crystal, symmetry, functional, remark, formation energy per atom [eV per atom]
WTaSe3Te, P3m1, vdW-DF, doubtful: it includes the strain energy of another functional's geometry, -0.37